Computed values

| crystal | symmetry | theory | ΔEf [eV/atom] |
|---|---|---|---|
| monoclinic Ru2PtTi | P2_1/m, #11 | DFT-r2SCAN | -0.48 |
| trigonal Al3Ga3As4Sb2 | P3m1, #156 | PET-OMAD-S (machine-learned potential) | -0.24 |
| UIn | P4/mmm | PET-OMat-S (machine-learned potential) | 0.13 |
| tetragonal SnGeO4 | I-4m2, #119 | DFT-r2SCAN | -1.70 |